{"formula": "RbLi2CuS2", "sg": "I4/mmm", "xc": "hybrid DFT (HSE06)", "computed least direct gap [eV]": 4.17}
{"formula": "As2S3", "sg": "P4132", "xc": "hybrid DFT (HSE06)", "computed least direct gap [eV]": 3.42, "experimental value": "As2S3 (phase not stated): smallest direct gap = 2.9 eV (single crystal, 10 K, strong direct-transition edge, optical absorption)"}
{"formula": "CsHfF5", "sg": "Cmm2", "xc": "PBE0", "computed least direct gap [eV]": 8.87, "density [g/cm³]": 5.50, "energy above competing phases [meV/atom]": 52}
{"formula": "AgBiSn2Se4", "sg": "C2/m", "xc": "HSEsol", "computed least direct gap [eV]": 0.41, "density [g/cm³]": 7.17, "energy above competing phases [meV/atom]": 33}
{"formula": "MoSeI", "sg": "F-43m", "xc": "hybrid DFT (HSE06)", "computed least direct gap [eV]": 1.86}
{"formula": "Li2Ge2O5", "sg": "Ccc2", "xc": "DFT (r2SCAN)", "computed least direct gap [eV]": 4.27}
{"formula": "TlBiSe2", "sg": "Fd-3m", "xc": "hybrid DFT (HSE06)", "computed least direct gap [eV]": 0.38}
{"formula": "AlSeCl", "sg": "Pmn21", "xc": "hybrid DFT (HSE06)", "computed least direct gap [eV]": 4.76}
{"formula": "KMnF4", "sg": "C2/m", "xc": "r2SCAN+U+rVV10", "computed least direct gap [eV]": 2.55}
{"formula": "NaF·3H2O", "sg": "Cm", "xc": "r2SCAN+rVV10", "computed least direct gap [eV]": 6.14}
{"formula": "YbLu2O4", "sg": "Fd-3m", "xc": "hybrid DFT (HSE06)", "computed least direct gap [eV]": 1.82}
{"formula": "Ga2SnGe2Te3", "sg": "R3m", "xc": "hybrid DFT (HSE06)", "computed least direct gap [eV]": 0.47}